Calculations on a neutral Ag vacancy in AgH (P3m1) (36-atom cell) with DFT (PBEsol) yield a calculated max. energy gap near E_F of 0.885 eV and a calculated gap between the highest occupied and lowest unoccupied levels of 0.000 eV.